First-principles data

trigonal tin tungsten molybdenum selenide Sn$_{2}$WMoSe$_{8}$ (P3m1) (applied [0001]–[1$\bar{1}$00] shear of +6.75%) was studied in rev-vdW-DF2, where its avg. NN distance r$_{NN}$ equals 2.635 angstrom, its shortest Se nearest-neighbour distance equals 2.590 angstrom and its distance from Se to its farthest first-shell neighbor equals 2.814 angstrom.

Within r2SCAN, V2ZnO (Cmcm) (on the lattice of Ti2ZnO) is found to have an avg. NN distance r$_{NN}$ of 2.167 angstrom and an average distance from the V site to its first coordination shell of 2.112 angstrom.

NbCo4Ti5 (P4/mmm) (on the lattice of NbCo4Al5) was studied in PBEsol, where its avg. NN distance r$_{NN}$ equals 2.495 angstrom and its average distance from the Ti site to its first coordination shell equals 2.470 angstrom.

orthorhombic Y$_{2}$Ni$_{2}$Sn intermetallic (Immm) (using the Y$_{2}$Ni$_{2}$Al cell parameters) was studied in r2SCAN, where its avg. NN distance r$_{NN}$ equals 2.613 angstrom and its avg. NN distance at the Sn site (4 neighbors) equals 2.582 angstrom.

Within HSE06+D3, CIN (P4/nmm) (on the lattice of CBrN) is found to have an avg. NN distance r$_{NN}$ of 1.436 angstrom and an average distance from the I site to its first coordination shell of 1.995 angstrom.

Within PBEsol, orthorhombic bismuth oxyselenide (Immm) (using the Bi$_{2}$O$_{2}$S cell parameters) is found to have an avg. NN distance r$_{NN}$ of 2.474 angstrom and an avg. NN distance at the Se site (20 neighbors) of 3.457 angstrom.

Within r2SCAN, hexagonal NbCrPt$_{6}$ intermetallic (P$\bar{6}$m2) (remark: doubtful: two programs disagree under PBEsol) is found to have an avg. NN distance r$_{NN}$ of 2.780 angstrom and a length of lattice vector a of 5.567 angstrom.

beta-MoNi$_{4}$ ((110)-plane biaxial strain: +2%, cell clamped out of plane) was studied in r2SCAN, where its avg. NN distance r$_{NN}$ equals 2.538 angstrom, its shortest Mo nearest-neighbour distance equals 2.544 angstrom and its distance from Mo to its farthest first-shell neighbor equals 2.585 angstrom.

Li3CrO3H3 (R3) (on the lattice of Li3MoO3H3) was studied in PBEsol, where its avg. NN distance r$_{NN}$ equals 1.775 angstrom and its avg. NN distance at the Cr site (6 neighbors) equals 1.686 angstrom.

NiAl2 (Fm-3m) (on the lattice of NiSi2) was studied in PBEsol, where its avg. NN distance r$_{NN}$ equals 2.338 angstrom and its avg. NN distance at the Al site (4 neighbors) equals 2.338 angstrom.

cubic copper indium fluoride CuInF$_{4}$ (P$\bar{4}$3m) (under 4 GPa pressure) was studied in r2SCAN, where its avg. NN distance r$_{NN}$ equals 1.953 angstrom.

triclinic indium aluminum gallium sulfide In$_{2}$AlGaS$_{4}$ (P1) (using the In$_{2}$AlGaSe$_{4}$ cell parameters) was studied in PBEsol, where its avg. NN distance r$_{NN}$ equals 2.452 angstrom and its avg. NN distance at the S site (2 neighbors) equals 2.314 angstrom.

Sc5Rh4Cu (P4/mmm) (+3% shear strain between [100] and [001]) was studied in r2SCAN, where its avg. NN distance r$_{NN}$ equals 2.759 angstrom, its shortest Sc nearest-neighbour distance equals 2.754 angstrom and its distance from Sc to its farthest first-shell neighbor equals 2.836 angstrom.

orthorhombic Al$_{3}$Au$_{2}$HfPtZr$_{2}$ (Amm2) ((001)-plane biaxial strain: -4.5%, cell clamped out of plane) was studied in r2SCAN, where its avg. NN distance r$_{NN}$ equals 2.592 angstrom, its shortest Zr nearest-neighbour distance equals 2.734 angstrom and its distance from Zr to its farthest first-shell neighbor equals 3.531 angstrom.

Within PBEsol, tetragonal AsMnNaO$_{4}$ (I$\bar{4}$) (120° spiral spin structure) is found to have an avg. NN distance r$_{NN}$ of 1.849 angstrom.

trigonal Mo$_{3}$Ir intermetallic (P3m1) (using the Ru$_{3}$Ir cell parameters) was studied in PBEsol, where its avg. NN distance r$_{NN}$ equals 2.631 angstrom and its avg. NN distance at the Mo site (12 neighbors) equals 2.677 angstrom.

tetragonal titanium niobium vanadium nitride TiNbV$_{2}$N$_{4}$ (P4/mmm) ((110)-plane biaxial strain: +2%, cell clamped out of plane) was studied in r2SCAN, where its avg. NN distance r$_{NN}$ equals 2.113 angstrom, its shortest Ti nearest-neighbour distance equals 2.115 angstrom and its distance from Ti to its farthest first-shell neighbor equals 2.160 angstrom.

Within r2SCAN, monoclinic Cd$_{2}$Hg$_{3}$S$_{2}$Se$_{3}$ (Cm) ((100)-plane biaxial strain: -3.6%, cell clamped out of plane) is found to have an avg. NN distance r$_{NN}$ of 2.529 angstrom, a shortest S nearest-neighbour distance of 2.474 angstrom and a distance from S to its farthest first-shell neighbor of 2.549 angstrom.

Within r2SCAN, MgMn2GeO6 (R3) (on the lattice of MgMn2SnO6) is found to have an avg. NN distance r$_{NN}$ of 1.974 angstrom and an avg. NN distance at the Ge site (6 neighbors) of 1.944 angstrom.

monoclinic tetrathiafulvalene (C$_{6}$H$_{4}$S$_{4}$) ((001)-plane biaxial strain: +1.5%, cell clamped out of plane) was studied in r2SCAN+D3(BJ), where its avg. NN distance r$_{NN}$ equals 1.307 angstrom, its shortest H nearest-neighbour distance equals 1.080 angstrom and its distance from H to its farthest first-shell neighbor equals 1.081 angstrom.

Within r2SCAN, triclinic Co$_{3}$Ge$_{3}$NiSiTi$_{2}$ (P1) (+2% strain along [100], no Poisson relaxation) is found to have an avg. NN distance r$_{NN}$ of 2.350 angstrom, a shortest Ti nearest-neighbour distance of 2.788 angstrom and a distance from Ti to its farthest first-shell neighbor of 3.243 angstrom.

orthorhombic MnNi$_{3}$S$_{2}$Se$_{2}$ (Cmm2) (using the CoNi$_{3}$Se$_{2}$S$_{2}$ cell parameters) was studied in PBEsol, where its avg. NN distance r$_{NN}$ equals 2.175 angstrom and its avg. NN distance at the Mn site (10 neighbors) equals 2.420 angstrom.

An atomically thin sheet of CdSeSnTe (in-plane ε$_{xx}$ = ε$_{yy}$ = +2%) was studied in r2SCAN, where its avg. NN distance r$_{NN}$ equals 2.787 angstrom, its thickness d from the bottommost to the topmost atom equals 4.964 angstrom, its shortest Te nearest-neighbour distance equals 2.729 angstrom and its distance from Te to its farthest first-shell neighbor equals 2.729 angstrom.

hexagonal barium palladium nickel antimonide Ba$_{2}$PdNiSb$_{2}$ (P$\bar{6}$m2) ((0001)-plane biaxial strain: +2.4%, cell clamped out of plane) was studied in PBEsol, where its avg. NN distance r$_{NN}$ equals 2.958 angstrom, its shortest Pd nearest-neighbour distance equals 2.640 angstrom and its distance from Pd to its farthest first-shell neighbor equals 2.640 angstrom.

Ag2MnGeS4 (I-4) (spins 120° spiral) was studied in PBEsol, where its avg. NN distance r$_{NN}$ equals 2.321 angstrom.

tetragonal lanthanum palladium indium silicide LaPdIn$_{2}$Si (I4mm) (applied [001]–[100] shear of +1.8%) was studied in r2SCAN, where its avg. NN distance r$_{NN}$ equals 2.655 angstrom, its shortest Si nearest-neighbour distance equals 2.320 angstrom and its distance from Si to its farthest first-shell neighbor equals 2.320 angstrom.

tetragonal barium calcium sulfide Ba$_{3}$CaS$_{4}$ (P4/mmm) (using the Ba$_{3}$CaSe$_{4}$ cell parameters) was studied in HSE06, where its avg. NN distance r$_{NN}$ equals 3.093 angstrom and its avg. NN distance at the S site (6 neighbors) equals 3.246 angstrom.

Within r2SCAN, monoclinic aluminum gallium niobium oxide AlGaNb$_{2}$O$_{8}$ (Cm) (+1% strain along [001], no Poisson relaxation) is found to have an avg. NN distance r$_{NN}$ of 1.878 angstrom, a shortest O nearest-neighbour distance of 1.797 angstrom and a distance from O to its farthest first-shell neighbor of 2.209 angstrom.

Within r2SCAN, ZnTiGa2 (P4/mmm) (on the lattice of MgTiGa2) is found to have an avg. NN distance r$_{NN}$ of 2.819 angstrom and an avg. NN distance at the Zn site (12 neighbors) of 2.840 angstrom.

Within r2SCAN, monoclinic La$_{2}$CoRu$_{2}$Ni intermetallic (C2/m) (using the La$_{2}$IrRu$_{2}$Ni cell parameters) is found to have an avg. NN distance r$_{NN}$ of 2.754 angstrom and an avg. NN distance at the Co site (12 neighbors) of 2.925 angstrom.

Within PBEsol, CrAg5 (Cmmm) (spins 120° spiral) is found to have an avg. NN distance r$_{NN}$ of 2.840 angstrom.

Within PBEsol, monoclinic FePtNi$_{4}$ intermetallic (C2/m) (applied [001]–[010] shear of +3.6%) is found to have an avg. NN distance r$_{NN}$ of 2.456 angstrom, a shortest Pt nearest-neighbour distance of 2.511 angstrom and a distance from Pt to its farthest first-shell neighbor of 2.581 angstrom.